DFT results

* Ti₃₆Be (P3̄m1), spin-paired calculation: DFT (r2SCAN) energy of formation 0.1 eV/atom
* ThHf₄C₅ (R3̄m): DFT (r2SCAN) density 12.23 g/cm³, energy above competing phases 106 meV/atom, cohesive energy 7.79 eV/atom, states at Fermi level 0.16 per eV per atom
* ordered MgSe₀.₇₅S₀.₂₅ (R3m), bismuth substituting for magnesium (Bi_Mg): the study of a defect in HSE06 (with r2SCAN+rVV10's lattice and size correction) defect's donor level by HSE06, below the conduction-band bottom 1.35 eV, defect's acceptor level by HSE06, above the valence-band top 3.02 eV, defect's deepest level by HSE06, from the nearer band edge 1.35 eV
* CsUO₃F (P2₁/m): DFT (r2SCAN) shear modulus 12 GPa, Young's modulus 32 GPa
* CdRe2O8 (P-3m1): rev-vdW-DF2 net moment 0.0 μB/atom
* Ti3Nb13 (Pm-3m): DFT (r2SCAN) shear modulus 20 GPa, Young's modulus 57 GPa
* Nb₃Pd (210) surface (Pm3̄n): DFT (r2SCAN) work function 4.0 eV
* SrPd₂Ag₃ (P6/mmm): DFT (r2SCAN) shear modulus 37 GPa, Young's modulus 98 GPa